Calculated properties

B8 Pd15 V1 (Cm, monoclinic) by DFT (r2SCAN) -> elastic shear modulus 47 GPa, modulus of elasticity in tension 128 GPa
Au1 Ba2 Bi1 (Fm-3m, cubic) by DFT (r2SCAN) -> bulk modulus 33 GPa
Cd24Zn7RuO32 (Cm) by DFT (r2SCAN) -> average volume per atom 15.2 Å³ per atom
Al5 Sb3 Te3 (Cm, monoclinic) by hybrid DFT (HSE06) -> calculated smallest valence-to-conduction band separation at the same k-point 1.25 eV, calculated band gap with SOC 1.18 eV